Calculated properties

[PBE0-D3(BJ)/SMD//B3LYP-D4 with no outer waters] aqueous conversion of [Fe(C3H3O4)(H2O)5]⁺ (octahedral, quintet, ligand bound by 1 carboxyl O, protonated at carboxyl O) to [Fe(C3H3O4)(H2O)3]⁺ (trigonal bipyramidal, quintet, ligand bound by 2 carboxyl O, protonated at carboxyl O), balanced by liquid water; ligand, in any protonation state: malonate (remark: not checked against measurements): standard Gibbs energy change at 25 °C = 5.6 kJ/mol
[ωB97M-V/SMD//B3LYP-D4 with 12 explicit outer waters and a learned potential's vibrations] aqueous conversion of [LaF2(OH)(H2O)4] (capped octahedral, singlet) to [LaF2(OH)(H2O)5] (square antiprismatic, singlet), balanced with H2O(l) (remark: not checked against measurements; unsure by about 10 kJ/mol): standard Gibbs energy change at 25 °C = 28.0 kJ/mol
[ωB97M-V/SMD//B3LYP-D4 with no outer waters] aqueous conversion of [Bi(H3SiO4)(OH)(H2O)5]⁺ (distorted pentagonal bipyramidal, singlet, ligand bound by 1 O, protonated at O ×3) to [Bi(H3SiO4)(OH)(H2O)3]⁺ (square pyramidal, singlet, ligand bound by 1 O, protonated at O ×3), balanced by liquid water; ligand, in any protonation state: silicate (remark: not checked against measurements): standard Gibbs energy change at 25 °C = -17.5 kJ/mol
[PBE0-D3(BJ)/SMD//B3LYP-D4 with no outer waters] aqueous conversion of [In(C2HO4)(H2O)5]²⁺ (octahedral, singlet, ligand bound by 1 carboxyl O, protonated at carboxyl O) to [In(C2HO4)(H2O)6]²⁺ (pentagonal bipyramidal, singlet, ligand bound by 1 carboxyl O, protonated at carboxyl O), balanced by liquid water; ligand, in any protonation state: oxalate (remark: not checked against measurements): standard Gibbs energy change at 25 °C = 24.0 kJ/mol
[r2SCAN-D4/SMD//B3LYP-D4 with no outer waters] aqueous conversion of [Cr(C2H7NO)(C2H8NO)(OH)(H2O)2]³⁺ (octahedral, quartet, ligand bound by 2 alcohol OH and 1 amine N, protonated at amine N and coordinated alcohol O ×2) to [Cr(C2H7NO)(C2H8NO)(OH)(H2O)3]³⁺ (octahedral, quartet, ligand bound by 1 alcohol OH and 1 amine N, protonated at alcohol O, amine N and coordinated alcohol O), balanced by liquid water; ligand, in any protonation state: ethanolamine (remark: not checked against measurements): standard Gibbs energy change at 25 °C = 7.8 kJ/mol
[PBE0-D3(BJ)/SMD//B3LYP-D4 with no outer waters] the aqueous conversion of [Ge(C2O4)2(OH)(H2O)]⁻ (octahedral, singlet, ligand bound by 4 carboxyl O) to [Ge(C2O4)2(OH)]⁻ (trigonal bipyramidal, singlet, ligand bound by 4 carboxyl O), balanced by liquid water; ligand, in any protonation state: oxalate (remark: not checked against measurements): standard Gibbs energy change at 25 °C = 5.6 kJ/mol
[PBE0-D3(BJ)/SMD//B3LYP-D4 with no outer waters] aqueous conversion of [Ge(C7H5O3)(OH)3(H2O)] (trigonal bipyramidal, singlet, ligand bound by 1 carboxyl O, protonated at phenolic O) to [Ge(C7H4O3)(OH)2(H2O)] (trigonal bipyramidal, singlet, ligand bound by 1 carboxyl O and 1 phenolic O), balanced by liquid water; ligand, in any protonation state: salicylate (remark: not checked against measurements): standard Gibbs energy change at 25 °C = -0.4 kJ/mol
[ωB97M-V/SMD//B3LYP-D4 with 12 explicit outer waters and a learned potential's vibrations] aqueous conversion of [In(C2H3N3)2(OH)(H2O)3]²⁺ (octahedral, singlet, ligand bound by 2 ring N, protonated at ring N ×2) to [In(C2H3N3)2(OH)(H2O)4]²⁺ (pentagonal bipyramidal, singlet, ligand bound by 2 ring N, protonated at ring N ×2), balanced by liquid water; ligand, in any protonation state: 1,2,4-triazole (remark: not checked against measurements; unsure by about 10 kJ/mol): standard Gibbs energy change at 25 °C = 8.0 kJ/mol
[ωB97M-V/SMD//B3LYP-D4 with no outer waters] aqueous conversion of [Ru(HO2)3(H2O)3]⁺ (distorted octahedral, singlet, ligand bound by 3 O, protonated at O ×3) to [Ru(HO2)3(H2O)2]⁺ (trigonal bipyramidal, singlet, ligand bound by 3 O, protonated at O ×3), balanced by liquid water; ligand, in any protonation state: peroxide (remark: not checked against measurements; a structure keeps a stray imaginary mode): standard Gibbs energy change at 25 °C = 0.6 kJ/mol
[LC-ωPBE-D3(BJ)/SMD//B3LYP-D4 with no outer waters] aqueous conversion of [Ti(C3H2O4)(H2O)4]⁺ (octahedral, doublet, ligand bound by 2 carboxyl O) to [Ti(C3H3O4)(OH)(H2O)3]⁺ (octahedral, doublet, ligand bound by 2 carboxyl O, protonated at carboxyl O), balanced by liquid water; ligand, in any protonation state: malonate (remark: not checked against measurements): standard Gibbs energy change at 25 °C = 14.1 kJ/mol
[ωB97M-V/SMD//B3LYP-D4 with no outer waters] aqueous conversion of [Sr(C10H12N2O8)(H2O)3]²⁻ (tricapped trigonal prismatic, singlet, ligand bound by 2 amine N and 4 carboxyl O) to [Sr(C10H12N2O8)(H2O)]²⁻ (pentagonal bipyramidal, singlet, ligand bound by 2 amine N and 4 carboxyl O), balanced by liquid water; ligand, in any protonation state: ethylenediaminetetraacetate (remark: not checked against measurements): standard Gibbs energy change at 25 °C = -14.4 kJ/mol
[ωB97M-V/SMD//B3LYP-D4 with no outer waters] the aqueous conversion of [La(C2O4)(OH)(H2O)5] (distorted dodecahedral, singlet, ligand bound by 2 carboxyl O) to [La(C2O4)(OH)(H2O)4] (pentagonal bipyramidal, singlet, ligand bound by 2 carboxyl O), balanced by liquid water; ligand, in any protonation state: oxalate (remark: not checked against measurements): standard Gibbs energy change at 25 °C = -6.6 kJ/mol
[ωB97M-V/SMD//B3LYP-D4 with 12 explicit outer waters and a learned potential's vibrations] aqueous conversion of [ReO3(C4H5O6)(H2O)] (octahedral, singlet, ligand bound by 1 alcohol O and 1 carboxyl O, protonated at alcohol O and carboxyl O ×2) to [ReO3(C4H5O6)] (octahedral, singlet, ligand bound by 1 alcohol O, 1 alcohol OH and 1 carboxyl O, protonated at carboxyl O ×2 and coordinated alcohol O), balanced by liquid water; ligand, in any protonation state: L-tartrate (remark: not checked against measurements; unsure by about 10 kJ/mol): standard Gibbs energy change at 25 °C = 11.0 kJ/mol
[PBE0-D3(BJ)/SMD//B3LYP-D4 with no outer waters] aqueous conversion of [Ba(C4H4O6)(H2O)6] (distorted tricapped trigonal prismatic, singlet, ligand bound by 2 alcohol OH and 1 carboxyl O, protonated at coordinated alcohol O ×2) to [Ba(C4H4O6)(H2O)7] (bicapped square antiprismatic, singlet, ligand bound by 2 alcohol OH and 1 carboxyl O, protonated at coordinated alcohol O ×2), balanced by liquid water; ligand, in any protonation state: L-tartrate (remark: not checked against measurements): standard Gibbs energy change at 25 °C = 19.6 kJ/mol
[PBE0-D3(BJ)/SMD//B3LYP-D4 with no outer waters] aqueous conversion of [Bi(NH2OH)2(H2O)6]³⁺ (distorted dodecahedral, singlet, ligand bound by 2 O on N, protonated at amine N ×2) to [Bi(NH2OH)2(H2O)5]³⁺ (capped trigonal prismatic, singlet, ligand bound by 2 O on N, protonated at amine N ×2), balanced by liquid water; ligand, in any protonation state: hydroxylamine (remark: not checked against measurements): standard Gibbs energy change at 25 °C = -5.8 kJ/mol
[PBE0-D3(BJ)/SMD//B3LYP-D4 with no outer waters] aqueous conversion of [TiO(C2H6O2)(H2O)3]²⁺ (distorted octahedral, singlet, ligand bound by 2 alcohol OH, protonated at coordinated alcohol O ×2) to [Ti(C2H5O2)(OH)(H2O)4]²⁺ (octahedral, singlet, ligand bound by 1 alcohol O, protonated at alcohol O), balanced by liquid water; ligand, in any protonation state: ethylene glycol (remark: not checked against measurements): standard Gibbs energy change at 25 °C = -0.4 kJ/mol